{"compound": "clean (0001) surface of ruthenium", "system": "reaction CoCp2 → C10H9Co* + H* (by C-H scission; CoCp2 = bis(cyclopentadienyl)cobalt) at a full inhibitor layer of acetic acid (bound by AcOH → C2H3O2* + ½ H2; 7.6 per nm²), less one molecule per cell,, 1.57 nm² of surface per supercell", "method": "r2SCAN+rVV10", "Bader charge of the reacting Ru atom at the transition state [e]": 0.21, "Bader charge of the reacting C atom at the transition state [e]": -0.20, "Bader charge of the reacting H atom at the transition state [e]": -0.05}